Simulation summary

cesium silver rhodium chloride (Cs$_{2}$AgRhCl$_{6}$) (Fm$\bar{3}$m, cubic)
functional: r2SCAN
m$_{h}$* (harmonic average over directions): 3.185 m₀

MgSbAs (I2$_{1}$2$_{1}$2$_{1}$, orthorhombic)
functional: SevenNet-0 (machine-learned potential)
cell volume per atom: 28 A^3/atom